Computed values

1. Ni4Al11 (P-1): DFT (r2SCAN) calculated band gap 0.00 eV
2. C8H8Cl2O6 (P21/c): r2SCAN+rVV10 calculated band gap 3.05 eV
3. Ac3CoMn2O9 (P-3m1): hybrid DFT (HSE06) calculated band gap 0.00 eV
4. GaCdPS (R3m): hybrid DFT (HSE06) calculated band gap 2.13 eV
5. Ag3MoBr6Cl2 (C2/m): hybrid DFT (HSE06) calculated band gap 0.00 eV
6. Na3Li3Ti2F12 (P-1): hybrid DFT (HSE06) calculated band gap 3.34 eV
7. Zr2AmCeO7 (Imma): hybrid DFT (HSE06) calculated band gap 2.46 eV
8. Cs2HfB2O6 (R-3m): r2SCAN+rVV10 calculated band gap 4.47 eV
9. Al9Ir2Ba (P6/mmm): DFT (r2SCAN) calculated band gap 0.00 eV
10. HCl3 (P-1): r2SCAN+rVV10 calculated band gap 2.81 eV
11. K2AuU2Se6 (C2/m): hybrid DFT (HSE06) calculated band gap 0.84 eV
12. Ba6P2TeBr3 (C2/m): r2SCAN+rVV10 calculated band gap 0.00 eV